First-principles data

tetragonal Zr4FePt in I422, tetragonal, (332) facet; DFT-r2SCAN; surface formation energy: 1.84 J m-2
monoclinic LiSiS2 in P2/m, monoclinic; r2SCAN+rVV10; crystallographic density Dx: 2.24 g/cm3; energy relative to competing phases: 21 meV atom⁻¹; cohesive energy: 4.17 eV/atom
triclinic Cu2ZnSiSe3S in P1, triclinic; DFT-r2SCAN; bulk modulus B0: 75 GPa
BaPd2Zn2 in Fddd; DFT-r2SCAN; volume: 22.4 A^3/atom